| crystal | theory | conduction band offset E$_{c}$(second layer) − E$_{c}$(first layer) [eV] | valence band offset E$_{v}$(first layer) − E$_{v}$(second layer) [eV] | calculated bandgap of the first layer [eV] | calculated bandgap of the second layer [eV] |
|---|---|---|---|---|---|
| In$_{0.8125}$Al$_{0.1875}$Sb–InSb heterointerface on a (001) InSb substrate | HSE06+SOC | -0.191 | -0.0403 | 0.309 | 0.0771 |